Relaxed structures from a DFT study of SiHMe3 adsorbed on Si(111), with one CH3 on each top Si atom

They can include metastable forms and reference structures, such as a clean host or a free molecule. Learned potentials proposed many of the starting structures, and made any amorphous part.

A slab (C12H46Si55), relaxed in r2SCAN+rVV10 with the first 27 atoms held:
113
Lattice="11.531 0 0 -5.7655 9.9862 0 0 0 32" pbc="T T F"
H 1.919 1.111 5
H 5.762 1.111 5
H 9.606 1.111 5
H -0.003 4.44 5
H 3.841 4.44 5
H 7.684 4.44 5
H -1.925 7.769 5
H 1.919 7.769 5
H 5.762 7.769 5
Si 1.922 1.11 6.495
Si 5.766 1.11 6.495
Si 9.609 1.11 6.495
Si 0 4.438 6.495
Si 3.844 4.438 6.495
Si 7.687 4.438 6.495
Si -1.922 7.767 6.495
Si 1.922 7.767 6.495
Si 5.766 7.767 6.495
Si 0 0 7.28
Si 3.844 0 7.28
Si 7.687 0 7.28
Si -1.922 3.329 7.28
Si 1.922 3.329 7.28
Si 5.766 3.329 7.28
Si -3.844 6.657 7.28
Si 0 6.657 7.28
Si 3.844 6.657 7.28
Si 0 0 9.629
Si 7.687 0 9.629
Si -1.922 3.329 9.629
Si 1.921 3.329 9.629
Si 5.766 3.328 9.629
Si -3.843 6.658 9.628
Si -0.002 6.659 9.628
Si 3.844 6.658 9.629
Si -1.923 9.984 9.628
Si 0 2.219 10.415
Si 3.843 2.217 10.41
Si 7.688 2.219 10.415
Si -1.921 5.548 10.416
Si 1.92 5.549 10.411
Si 5.768 5.548 10.411
Si -3.844 8.876 10.416
Si 0 8.877 10.416
Si 3.844 8.876 10.415
Si 0 2.218 12.766
Si 3.843 2.213 12.758
Si 7.687 2.218 12.766
Si -1.921 5.547 12.766
Si 1.918 5.549 12.758
Si 5.769 5.548 12.759
Si -3.845 8.874 12.766
Si -0.001 8.876 12.766
Si 3.843 8.875 12.766
Si 3.844 4.436 13.528
Si 1.922 1.107 13.555
Si 5.765 1.109 13.557
Si 9.61 1.108 13.557
Si 0.002 4.436 13.557
Si 7.689 4.437 13.555
Si -1.922 7.766 13.559
Si 1.921 7.766 13.556
Si 5.765 7.764 13.558
C 3.846 4.438 15.43
C 1.921 1.107 15.461
C 5.76 1.114 15.464
C 9.611 1.109 15.463
C 0.011 4.443 15.464
C 7.692 4.436 15.461
C -1.92 7.767 15.465
C 1.924 7.769 15.462
C 5.767 7.757 15.464
H 4.524 3.676 15.819
H 2.848 4.231 15.82
H 0.42 5.378 15.85
H 4.167 5.406 15.818
H 2.324 8.708 15.85
H 2.535 0.295 15.856
H 6.364 0.296 15.859
H 10.213 0.287 15.854
H 0.91 0.985 15.852
H 4.746 0.999 15.852
H 8.598 1.001 15.855
H 2.319 2.046 15.851
H 6.165 2.049 15.855
H 10.024 2.042 15.852
H 0.618 3.625 15.857
H 8.307 3.623 15.851
H -1 4.33 15.861
H 6.682 4.309 15.854
H 8.088 5.374 15.855
H -1.313 6.948 15.856
H 6.374 6.937 15.851
H 2.538 6.957 15.853
H 0.914 7.645 15.858
H 4.756 7.64 15.858
H -2.932 7.651 15.857
H -1.514 8.702 15.855
H 6.174 8.69 15.859
H 3.823 2.608 17.796
H 5.453 5.319 17.79
H 2.29 5.372 17.803
C 3.831 2.657 18.887
C 2.337 5.347 18.894
C 5.414 5.295 18.881
H 2.943 2.134 19.249
H 4.707 2.106 19.237
H 6.313 4.786 19.234
H 5.455 6.328 19.236
H 2.332 6.379 19.25
H 1.425 4.866 19.254
Si 3.863 4.433 19.479
H 3.87 4.433 20.971

A slab (C12H46Si55), relaxed in r2SCAN+rVV10 with the first 27 atoms held:
113
Lattice="11.531 0 0 -5.7655 9.9862 0 0 0 32" pbc="T T F"
H 1.919 1.111 5
H 5.762 1.111 5
H 9.606 1.111 5
H -0.003 4.44 5
H 3.841 4.44 5
H 7.684 4.44 5
H -1.925 7.769 5
H 1.919 7.769 5
H 5.762 7.769 5
Si 1.922 1.11 6.495
Si 5.766 1.11 6.495
Si 9.609 1.11 6.495
Si 0 4.438 6.495
Si 3.844 4.438 6.495
Si 7.687 4.438 6.495
Si -1.922 7.767 6.495
Si 1.922 7.767 6.495
Si 5.766 7.767 6.495
Si 0 0 7.28
Si 3.844 0 7.28
Si 7.687 0 7.28
Si -1.922 3.329 7.28
Si 1.922 3.329 7.28
Si 5.766 3.329 7.28
Si -3.844 6.657 7.28
Si 0 6.657 7.28
Si 3.844 6.657 7.28
Si 0 0 9.629
Si 7.688 0 9.629
Si -1.922 3.329 9.629
Si 1.923 3.329 9.629
Si 5.767 3.328 9.629
Si -3.843 6.657 9.628
Si 0.001 6.658 9.629
Si 3.845 6.658 9.629
Si -1.921 9.985 9.628
Si 0.001 2.219 10.413
Si 3.845 2.218 10.412
Si 7.689 2.219 10.416
Si -1.921 5.548 10.414
Si 1.923 5.548 10.413
Si 5.768 5.548 10.412
Si -3.843 8.876 10.413
Si 0.001 8.876 10.415
Si 3.845 8.877 10.416
Si 0.001 2.218 12.762
Si 3.847 2.216 12.761
Si 7.69 2.218 12.767
Si -1.921 5.548 12.764
Si 1.924 5.548 12.762
Si 5.771 5.548 12.761
Si -3.842 8.873 12.763
Si 0.002 8.875 12.766
Si 3.845 8.876 12.767
Si 1.924 1.106 13.546
Si 3.849 4.437 13.543
Si 5.769 1.108 13.556
Si 9.613 1.108 13.559
Si 0.003 4.438 13.551
Si 7.691 4.437 13.557
Si -1.92 7.766 13.557
Si 1.924 7.765 13.558
Si 5.767 7.765 13.556
C 3.855 4.428 15.446
C 1.915 1.109 15.451
C 5.768 1.107 15.462
C 9.619 1.111 15.465
C 0.013 4.444 15.457
C 7.699 4.44 15.463
C -1.922 7.769 15.463
C 1.924 7.765 15.465
C 5.768 7.759 15.463
H 0.905 0.957 15.835
H 2.279 2.063 15.837
H 0.645 3.643 15.842
H 4.507 3.64 15.828
H 2.851 4.248 15.833
H 0.4 5.39 15.841
H 8.112 5.373 15.849
H 6.37 6.935 15.85
H 2.551 0.32 15.855
H 6.38 0.292 15.853
H 10.22 0.288 15.856
H 4.757 0.981 15.852
H 8.607 1.003 15.86
H 6.165 2.044 15.858
H 10.033 2.043 15.854
H 8.305 3.619 15.851
H -0.991 4.303 15.86
H 6.689 4.328 15.861
H 4.206 5.379 15.85
H -1.32 6.949 15.857
H 2.526 6.942 15.856
H 4.755 7.647 15.853
H -2.936 7.659 15.852
H 0.911 7.654 15.857
H -1.513 8.703 15.852
H 2.336 8.697 15.856
H 6.179 8.69 15.857
H 3.698 2.37 17.69
H 2.014 5.095 17.822
H 0.548 2.351 17.888
C 3.735 2.403 18.781
C 2.144 5.038 18.905
C 0.667 2.348 18.974
H 3.809 1.374 19.139
H 4.653 2.922 19.065
H 3.058 5.58 19.159
H 0.691 1.306 19.302
H -0.222 2.813 19.406
H 1.305 5.564 19.366
Si 2.223 3.258 19.479
H 2.32 3.245 20.968

A slab (C12H46Si55), relaxed in r2SCAN+rVV10 with the first 27 atoms held:
113
Lattice="11.531 0 0 -5.7655 9.9862 0 0 0 32" pbc="T T F"
H 1.919 1.111 5
H 5.762 1.111 5
H 9.606 1.111 5
H -0.003 4.44 5
H 3.841 4.44 5
H 7.684 4.44 5
H -1.925 7.769 5
H 1.919 7.769 5
H 5.762 7.769 5
Si 1.922 1.11 6.495
Si 5.766 1.11 6.495
Si 9.609 1.11 6.495
Si 0 4.438 6.495
Si 3.844 4.438 6.495
Si 7.687 4.438 6.495
Si -1.922 7.767 6.495
Si 1.922 7.767 6.495
Si 5.766 7.767 6.495
Si 0 0 7.28
Si 3.844 0 7.28
Si 7.687 0 7.28
Si -1.922 3.329 7.28
Si 1.922 3.329 7.28
Si 5.766 3.329 7.28
Si -3.844 6.657 7.28
Si 0 6.657 7.28
Si 3.844 6.657 7.28
Si 0 0 9.629
Si 3.844 0 9.629
Si 7.687 0 9.629
Si -1.922 3.33 9.629
Si 1.922 3.33 9.629
Si 5.766 3.329 9.628
Si -3.844 6.657 9.628
Si 0 6.658 9.629
Si 3.843 6.658 9.629
Si 0 2.22 10.412
Si 3.845 2.219 10.413
Si 7.688 2.22 10.414
Si -1.921 5.548 10.415
Si 1.922 5.548 10.416
Si 5.766 5.547 10.414
Si -3.843 8.876 10.412
Si 0.001 8.877 10.416
Si 3.844 8.877 10.414
Si -0.001 2.22 12.761
Si 3.847 2.22 12.762
Si 7.688 2.219 12.764
Si -1.922 5.548 12.766
Si 1.922 5.548 12.767
Si 5.766 5.546 12.763
Si -3.843 8.874 12.76
Si 0.001 8.875 12.767
Si 3.844 8.876 12.764
Si 1.923 1.109 13.542
Si 5.768 1.109 13.556
Si 9.611 1.109 13.554
Si 0.001 4.438 13.556
Si 3.844 4.437 13.556
Si 7.688 4.437 13.556
Si -1.921 7.767 13.557
Si 1.924 7.767 13.559
Si 5.766 7.764 13.551
C 1.925 1.098 15.447
C 5.774 1.112 15.462
C 9.617 1.117 15.458
C 0.003 4.437 15.463
C 3.846 4.434 15.462
C 7.69 4.44 15.463
C -1.924 7.77 15.464
C 1.93 7.769 15.466
C 5.768 7.764 15.455
H 2.571 0.305 15.827
H 0.918 0.925 15.831
H 6.184 2.047 15.849
H 10.022 2.055 15.843
H 6.388 6.957 15.849
H 6.157 8.706 15.844
H 6.381 0.293 15.851
H 10.225 0.302 15.854
H 4.763 0.999 15.858
H 8.607 0.999 15.857
H 2.283 2.047 15.851
H 0.612 3.618 15.851
H 4.451 3.612 15.85
H 8.294 3.62 15.854
H -1.008 4.317 15.857
H 2.833 4.32 15.853
H 6.677 4.328 15.854
H 0.408 5.372 15.854
H 4.255 5.367 15.854
H 8.099 5.375 15.851
H 2.529 6.944 15.855
H -1.32 6.95 15.857
H 4.758 7.637 15.851
H -2.937 7.658 15.854
H 0.918 7.664 15.86
H -1.515 8.704 15.854
H 2.349 8.699 15.856
H -3.973 9.237 17.835
H 0.188 1.875 17.887
H 4.507 9.181 18.117
C -4.375 8.967 18.813
C -0.199 1.612 18.873
H -4.426 7.877 18.862
H -1.183 2.073 18.978
Si 5.477 9.743 19.103
H 0.462 2.063 19.618
H -3.659 9.302 19.568
C 4.871 9.334 20.825
H 4.799 8.255 20.974
H 3.885 9.762 21.012
H 5.554 9.729 21.581

A slab (C12H46Si55), relaxed in r2SCAN+rVV10 with the first 27 atoms held:
113
Lattice="11.531 0 0 -5.7655 9.9862 0 0 0 32" pbc="T T F"
H 1.919 1.111 5
H 5.762 1.111 5
H 9.606 1.111 5
H -0.003 4.44 5
H 3.841 4.44 5
H 7.684 4.44 5
H -1.925 7.769 5
H 1.919 7.769 5
H 5.762 7.769 5
Si 1.922 1.11 6.495
Si 5.766 1.11 6.495
Si 9.609 1.11 6.495
Si 0 4.438 6.495
Si 3.844 4.438 6.495
Si 7.687 4.438 6.495
Si -1.922 7.767 6.495
Si 1.922 7.767 6.495
Si 5.766 7.767 6.495
Si 0 0 7.28
Si 3.844 0 7.28
Si 7.687 0 7.28
Si -1.922 3.329 7.28
Si 1.922 3.329 7.28
Si 5.766 3.329 7.28
Si -3.844 6.657 7.28
Si 0 6.657 7.28
Si 3.844 6.657 7.28
Si 0.001 0.001 9.628
Si 3.842 0.001 9.628
Si 7.687 0.001 9.628
Si -1.922 3.329 9.629
Si 1.921 3.328 9.628
Si 5.765 3.329 9.629
Si -3.844 6.658 9.629
Si -0.001 6.658 9.629
Si 3.843 6.657 9.629
Si -0.001 2.219 10.416
Si 3.844 2.22 10.415
Si 7.687 2.22 10.415
Si -1.922 5.548 10.415
Si 1.921 5.546 10.41
Si 5.765 5.548 10.415
Si -3.843 8.877 10.416
Si -0.001 8.878 10.412
Si 3.845 8.878 10.41
Si -0.001 2.217 12.767
Si 3.843 2.219 12.766
Si 7.686 2.219 12.765
Si -1.922 5.548 12.766
Si 1.921 5.543 12.758
Si 5.765 5.547 12.766
Si -3.842 8.876 12.767
Si -0.003 8.878 12.76
Si 3.846 8.877 12.758
Si 1.922 7.765 13.533
Si 1.922 1.109 13.558
Si 5.766 1.109 13.557
Si 9.608 1.107 13.557
Si 0 4.437 13.555
Si 3.843 4.438 13.556
Si 7.688 4.438 13.556
Si -1.919 7.766 13.559
Si 5.766 7.767 13.555
C 1.928 7.769 15.434
C 1.924 1.111 15.464
C 5.767 1.113 15.462
C 9.606 1.103 15.464
C 0.001 4.442 15.462
C 3.839 4.444 15.463
C 7.689 4.441 15.463
C -1.91 7.77 15.466
C 5.764 7.77 15.461
H 6.176 2.048 15.849
H 0.4 5.382 15.848
H 2.579 6.982 15.821
H 0.926 7.607 15.833
H 4.751 7.651 15.849
H 2.287 8.725 15.819
H 2.532 0.293 15.855
H 6.368 0.293 15.859
H 10.214 0.284 15.854
H 0.911 0.994 15.855
H 4.755 1.001 15.856
H 8.594 0.984 15.855
H 2.329 2.047 15.853
H 10.011 2.037 15.857
H 0.614 3.629 15.856
H 4.439 3.623 15.858
H 8.294 3.621 15.854
H -1.01 4.321 15.853
H 2.824 4.336 15.851
H 6.676 4.327 15.854
H 4.25 5.378 15.852
H 8.097 5.376 15.851
H -1.307 6.949 15.857
H 6.373 6.954 15.855
H -2.922 7.662 15.861
H -1.495 8.701 15.855
H 6.165 8.708 15.852
H 3.436 8.646 17.941
H 1.696 6.127 17.968
H 0.368 8.896 18.018
H 8.756 0.086 18.878
H 0.224 6.044 18.937
C 1.239 6.446 18.907
C 2.98 8.98 18.875
Si 1.244 8.31 19.075
H 1.803 5.984 19.722
H 3.619 8.64 19.694
C 0.557 8.806 20.742
H -0.462 8.437 20.877
H 0.535 9.892 20.856
H 1.167 8.399 21.552
